{"formula": "SrAgP", "sg": "P-6m2, No. 187", "case": "in the unit cell of SrPdP", "xc": "GGA-PBEsol", "electronic DOS in a window of about ±0.2 eV centered on the Fermi energy [states/eV per atom]": 0.351, "average Fermi velocity [10⁵ m/s]": 4.104, "intraband plasma frequency ω_p (isotropic average) [eV]": 3.063, "Drude plasma frequency for light polarized in the basal plane [eV]": 3.420, "c-axis Drude plasma frequency [eV]": 2.180, "⟨ρλ⟩ (orientational average) [10⁻¹⁶ Ω m²]": 27.33}
{"formula": "CaMgZn2In", "sg": "I-4m2", "xc": "rVV10", "electronic DOS in a window of about ±0.2 eV centered on the Fermi energy [states/eV per atom]": 0.518}
{"formula": "HgGa4P4Te", "sg": "R3m, No. 160", "xc": "GAM", "electronic DOS in a window of about ±0.2 eV centered on the Fermi energy [states/eV per atom]": 0.071}
{"formula": "Ag3BiS4", "sg": "I-42m, No. 121", "case": "in the unit cell of Ag3BiSe4", "xc": "r²SCAN", "electronic DOS in a window of about ±0.2 eV centered on the Fermi energy [states/eV per atom]": 0.396}